{"compound": "ZrScRh10", "space_group": "C2/m", "system": "-1.5% uniaxial strain parallel to [100]", "method": "DFT (PBEsol)", "DOS near E_F (about ±0.4 eV) [states/eV per atom]": 1.120, "energy relative to the unstrained structure [meV atom⁻¹]": 2.271, "uniaxial stress (+ tensile, − compressive) [GPa]": -3.485}
{"compound": "Zr6Ta3Ir2Rh", "space_group": "Cmmm", "system": "biaxially strained by +2.25% in the (100) plane", "method": "DFT (LDA)", "DOS near E_F (about ±0.4 eV) [states/eV per atom]": 0.909}